We ran LAK on r2SCAN geometries on a Ga atom (bonded to 4 O; 3.51 Å from the defect) at an O vacancy holding one H (charge -1; as H on metal; the missing O was bonded to 2 In, 1 Ga and 1 Zn; nearest metals In at 1.6 Å, In at 2.0 Å, Zn at 2.2 Å, Ga at 3.3 Å and Ga at 3.4 Å) in InGaZnO4 (amorphous) (remark: such values missed their lab check; a learned potential made the glass; metals trap two of the electrons, and in HSE06 such forms are almost never as stable as charge +1) and found that its quadrupole coupling C_Q of ⁷¹Ga is -10.9 MHz.
We ran r2SCAN+rVV10 on HfCp(NMe2)3 adsorbed on Mo(110), with half a layer of O in threefold hollows (2×1) (intact molecule, surface coverage 0.89 nm^-2) (remark: at best metastable, as a reacted form is lower in r2SCAN+rVV10) and found that its deformation energy of the surface is 0.80 eV, its deformation energy of the adsorbate is 2.98 eV, its interaction energy of the deformed adsorbate and surface is -5.74 eV and its nonlocal dispersion term of the adsorption energy is -1.42 eV.
When C incorporated on the O sublattice (CO) in β-Ga2O3 (C2/m) (at the O site with 3 Ga neighbors (average distance 1.87 Å), spin moment 0 μB in the +2 charge state and 1 μB in the +1 charge state, with the +2 charge state in a metastable structure) is calculated with HISS (remark: one charge is never the lowest (negative U); a lower electronic state was found; the host also self-traps holes; such values missed their lab check), the vertical emission energy if radiative (hole capture at charge +1) is 0.44 eV and the vertical photoionization energy (hole release from charge +2) is 3.77 eV.
When the reaction Al* + 3 F* + SiCl4(g) → Al vacancy + AlF2Cl(g) + SiFCl3(g) at a top Al atom (originally bonded to 3 O and 3 F) on fluorinated α-Al2O3(0001), with 15.3 F per nm² (1.37 nm² cell) is calculated with HSE06-D3(BJ)//r2SCAN+rVV10 (remark: r2SCAN+rVV10 missed its lab check on which materials etch), the overall reaction energy per atom removed is 4.32 eV.
We ran RPBE-D3//r2SCAN+rVV10 on HfCl4 on Ge(100)(2×1) with a single OH and a single H on each dimer, the OH groups aligned on one side of the row (intact molecule, surface coverage 0.78 nm^-2) (remark: not checked against measurements; at best metastable, as a reacted form is lower in r2SCAN+rVV10) and found that its adsorption energy (negative if bound) is -1.21 eV.
We ran r2SCAN+rVV10 on the reaction OH* + EtSH → SEt* + H2O (EtSH = ethanethiol) on methylated a-SiO2 (SiOCH model) with 2.8 Si-CH3 and 1.4 OH per nm² (surface cell area 1.45 nm²) (remark: one patch of a glass that a learned potential made; the slab may have a lower form) and found that its H-O distance at the transition state (a bond that the reaction forms) is 1.11 Å, its Si-S distance at the transition state (a bond that the reaction forms) is 2.40 Å, its S-H distance at the transition state (a bond that the reaction breaks) is 1.77 Å, its Si-O distance at the transition state (a bond that the reaction breaks) is 1.80 Å, its lower bound on the transition state's imaginary frequency is 567 cm-1 and its zero-point correction to the transition-state energy (relative to the separated reactants) is 0.00 eV.
We ran HSE06 on r2SCAN geometries on a Ga atom (bonded to 4 O; 3.26 Å from the defect) at an O vacancy holding two H (charge 0; as two H on metals; the missing O was bonded to 2 In and 1 Zn; nearest metals In at 2.0 Å, Zn at 2.3 Å, In at 2.4 Å, Ga at 2.8 Å and Ga at 3.4 Å) in amorphous In-Ga-Zn oxide (In:Ga:Zn = 3:2:1) (remark: such values missed their lab check; a learned potential made the glass) and found that its quadrupole coupling C_Q of ⁷¹Ga is -14.3 MHz.
When Sn on Al's site in rhombohedral LaAlO3 (R-3c) (with the pure elements as reservoirs) is calculated with rev-vdW-DF2 with HSE06 band edges (remark: not checked against measurements), the formation energy with Fermi level in mid gap is 5.18 eV and the most stable charge with Fermi level in mid gap is 1 e.
We ran harmonic transition-state theory on RPBE//rev-vdW-DF2 on the reaction CH3CH2CH2C* → CH3CH2CHC* + H* on Ni/Si-terminated NiSi(111) and found that its log10 of the forward rate constant in s⁻¹ (200 °C) is 4.8, its log10 of the forward rate constant in s⁻¹ (300 °C) is 6.2, its log10 of the forward rate constant in s⁻¹ (400 °C) is 7.2 and its log10 of the backward rate constant in s⁻¹ (300 °C, per site at unit coverages) is 4.4.
When the gas-phase dissociative ionization e⁻ + GeH(vinyl) → GeH⁺ + C2H3 + 2 e⁻ is calculated with CCSD(T)//ωB97X-D3(BJ) (remark: not checked against measurements), the thermochemical threshold energy at 0 K is 10.93 eV.
We ran r2SCAN on MoSi2 (I4/mmm) (C11b structure, in compression along [110], other stresses relaxed) (remark: past the first instability in r2SCAN) and found that its volume change (at 16% compressive strain) is -8.4 %, its volume change (at 18% compressive strain) is -7.6 %, its volume change (at 19% compressive strain) is -6.9 % and its volume change (at 20% compressive strain) is -5.4 %.
When Zr6PtSb2 (P-62m) (r2SCAN structure) is calculated with PBEsol, the product ρλ of resistivity and mean free path (constant mean free path, along a) is 45.8 ×10⁻¹⁶ Ω m², the product ρλ of resistivity and mean free path (constant mean free path, along c) is 7.79 ×10⁻¹⁶ Ω m² and the product ρλ of resistivity and mean free path (constant mean free path, from the conductivity's mean over directions) is 17.4 ×10⁻¹⁶ Ω m².